crystal	space group	system	functional	²⁵Mg quadrupolar coupling constant CQ [MHz]	N↑ − N↓ in the atom's Voronoi cell [electrons]
Mg1 O1	Fm3̄m, No. 225	Na_Mg–V_Mg center, charge 0, spin 3/2, about Cs symmetry, nucleus: Mg with 6 O at 2.00 to 2.22 Å, 4.7 Å from the atom with the most spin	r²SCAN on HSE06 geometries	3.36	0.005